Relaxed structures from a DFT study of Be on C's site next to Sn on C's site in C (Fd-3m)

They can include metastable forms, forms that only their symmetry keeps from distorting, and reference structures, such as a clean host or a free molecule. Many lattices were held, and may come from another functional. Learned potentials proposed many of the starting structures, and made any amorphous part.

A supercell with the defect (1 Be, 214 C and 1 Sn atoms, charge +1, net moment 1 μB), relaxed in HSE06:
216
Lattice="0 0 10.6793 0 -10.6793 0 10.6793 0 0" pbc="T T T"
C 4.075 -6.745 0.319
C 0.44 -10.24 0.445
C 4.007 -10.237 0.438
C 7.569 -10.239 0.442
C 2.22 -8.465 0.438
C 5.811 -8.481 0.426
C 9.326 -8.473 0.443
C 0.395 -6.724 0.432
C 7.567 -6.676 0.438
C 5.796 -4.89 0.437
C 9.341 -4.895 0.447
C 4.054 -3.065 0.432
C 7.57 -3.11 0.444
C 2.225 -1.331 0.447
C 5.803 -1.317 0.442
C 9.338 -1.328 0.449
C 0.43 -3.1 0.473
Sn 2.49 -5.16 0.73
C 3.108 -9.352 1.327
C 6.684 -9.354 1.329
C 10.217 -9.359 1.334
C 1.29 -7.602 1.337
C 4.935 -7.604 1.295
C 8.449 -7.568 1.333
C 6.683 -5.778 1.327
C 10.218 -5.781 1.34
C 4.932 -3.959 1.337
C 8.453 -4 1.337
C 3.111 -2.208 1.34
C 6.689 -2.207 1.334
C 10.216 -2.206 1.341
C 1.33 -0.443 1.337
C 4.898 -0.439 1.332
C 8.451 -0.442 1.335
C 1.212 -3.882 1.505
Be 3.707 -6.376 1.901
C 2.219 -10.235 2.226
C 5.786 -10.232 2.222
C 9.334 -10.237 2.227
C 0.415 -8.479 2.227
C 4 -8.476 2.216
C 7.562 -8.456 2.222
C 5.807 -6.67 2.215
C 9.334 -6.676 2.228
C 7.565 -4.889 2.226
C 5.809 -3.085 2.227
C 9.33 -3.106 2.236
C 0.436 -1.321 2.236
C 4.006 -1.325 2.228
C 7.567 -1.325 2.227
C 2.091 -6.733 2.294
C 0.38 -4.867 2.292
C 4.064 -4.761 2.294
C 2.197 -3.05 2.292
C 1.322 -9.353 3.117
C 4.895 -9.345 3.114
C 8.449 -9.344 3.115
C 3.083 -7.592 3.144
C 6.675 -7.565 3.114
C 10.22 -7.567 3.119
C 4.922 -5.753 3.144
C 8.447 -5.782 3.12
C 6.683 -3.992 3.117
C 4.897 -2.21 3.119
C 8.449 -2.216 3.12
C 3.111 -0.437 3.12
C 6.674 -0.439 3.115
C 10.225 -0.439 3.12
C 1.284 -5.785 3.159
C 3.115 -3.954 3.159
C 10.189 -3.997 3.158
C 1.327 -2.18 3.158
C 0.436 -10.235 4.011
C 4.002 -10.231 4.005
C 7.561 -10.231 4.005
C 2.206 -8.475 4.025
C 5.782 -8.451 4.001
C 9.334 -8.456 4.007
C 0.413 -6.675 4.033
C 3.998 -6.668 4.026
C 7.561 -6.672 4.005
C 2.217 -4.887 4.019
C 5.805 -4.876 4.025
C 9.319 -4.889 4.029
C 0.432 -3.102 4.026
C 4.005 -3.083 4.033
C 7.565 -3.106 4.011
C 2.219 -1.31 4.029
C 5.786 -1.325 4.007
C 9.34 -1.331 4.01
C 3.111 -9.35 4.9
C 6.673 -9.342 4.892
C 10.227 -9.345 4.895
C 1.321 -7.567 4.904
C 4.895 -7.565 4.894
C 8.448 -7.565 4.894
C 3.107 -5.777 4.902
C 6.68 -5.781 4.9
C 10.214 -5.784 4.911
C 1.327 -3.997 4.906
C 4.897 -3.991 4.904
C 8.445 -4 4.907
C 3.114 -2.205 4.911
C 6.675 -2.218 4.895
C 10.228 -2.218 4.907
C 1.33 -0.436 4.907
C 4.895 -0.439 4.894
C 8.451 -0.442 4.896
C 2.22 -10.236 5.788
C 5.785 -10.232 5.781
C 9.341 -10.235 5.786
C 0.436 -8.461 5.787
C 4.003 -8.456 5.781
C 7.562 -8.455 5.782
C 2.219 -6.676 5.786
C 5.786 -6.673 5.781
C 9.334 -6.676 5.789
C 0.438 -4.894 5.791
C 4.007 -4.889 5.786
C 7.566 -4.89 5.788
C 2.224 -3.108 5.791
C 5.791 -3.106 5.787
C 9.342 -3.111 5.793
C 0.441 -1.332 5.793
C 4.007 -1.324 5.788
C 7.565 -1.332 5.786
C 1.331 -9.355 6.667
C 4.896 -9.345 6.668
C 8.452 -9.346 6.671
C 3.113 -7.57 6.666
C 6.675 -7.566 6.668
C 10.226 -7.57 6.669
C 1.33 -5.787 6.671
C 4.9 -5.783 6.666
C 8.451 -5.786 6.671
C 3.117 -4 6.671
C 6.686 -4 6.667
C 10.233 -4.004 6.679
C 1.334 -2.223 6.679
C 4.9 -2.216 6.669
C 8.456 -2.223 6.678
C 3.116 -0.441 6.671
C 6.676 -0.443 6.671
C 10.232 -0.447 6.678
C 2.223 -8.476 7.542
C 5.806 -4.892 7.542
C 0.443 -10.241 7.564
C 4.007 -10.239 7.554
C 7.566 -10.236 7.562
C 5.787 -8.457 7.554
C 9.342 -8.459 7.562
C 0.438 -6.685 7.551
C 4.009 -6.679 7.551
C 7.569 -6.677 7.554
C 2.227 -4.897 7.558
C 9.338 -4.897 7.558
C 0.448 -3.118 7.571
C 4.015 -3.108 7.551
C 7.572 -3.113 7.564
C 2.227 -1.329 7.558
C 5.79 -1.333 7.562
C 9.347 -1.337 7.568
C 3.116 -9.362 8.435
C 10.23 -9.356 8.449
C 6.676 -9.346 8.447
C 1.328 -7.605 8.41
C 4.9 -7.57 8.438
C 8.451 -7.57 8.445
C 3.119 -5.789 8.43
C 6.692 -5.786 8.435
C 10.216 -5.792 8.433
C 4.936 -3.998 8.41
C 3.122 -2.207 8.433
C 6.686 -2.22 8.449
C 4.9 -0.442 8.445
C 1.345 -4.015 8.454
C 8.46 -4.005 8.455
C 10.239 -2.23 8.46
C 1.335 -0.45 8.455
C 8.457 -0.448 8.453
C 2.225 -10.241 9.339
C 5.791 -10.238 9.336
C 9.345 -10.242 9.342
C 0.437 -8.471 9.334
C 4.007 -8.482 9.313
C 7.568 -8.461 9.336
C 2.21 -6.732 9.284
C 5.812 -6.676 9.313
C 9.334 -6.683 9.337
C 0.436 -4.915 9.331
C 4.062 -4.88 9.284
C 7.571 -4.895 9.339
C 2.245 -3.106 9.331
C 5.801 -3.107 9.334
C 9.353 -3.12 9.349
C 0.45 -1.343 9.349
C 4.013 -1.324 9.336
C 7.572 -1.335 9.342
C 1.216 -5.952 10.09
C 3.282 -3.885 10.09
C 1.33 -9.354 10.229
C 4.899 -9.356 10.22
C 8.45 -9.355 10.229
C 3.123 -7.608 10.186
C 6.686 -7.569 10.22
C 10.199 -7.598 10.224
C 4.938 -5.793 10.186
C 8.454 -5.786 10.23
C 6.684 -4 10.228
C 10.241 -4.014 10.247
C 1.344 -2.232 10.247
C 4.928 -2.189 10.224
C 8.46 -2.225 10.235
C 10.234 -0.45 10.235
C 3.116 -0.445 10.23
C 6.685 -0.44 10.229
